Simulation summary

At the DD-PBE0 on HSE06 geometries level, the lanthanum-titanium pair (La_Zr–Ti_Zr) in monoclinic zirconium dioxide (P21/c) (charge 0, spin 1/2, about C1 symmetry, nucleus: Zr with 7 O at 2.02 to 2.36 Å, 2.18 Å from the atom with the most spin) (remark: a lower, rearranged state exists) shows a quadrupole interaction constant eQV_zz/h for zirconium-91 of -41.2 MHz and a ∫(ρ↑ − ρ↓) dV over the atom's Voronoi cell of -0.015 electrons.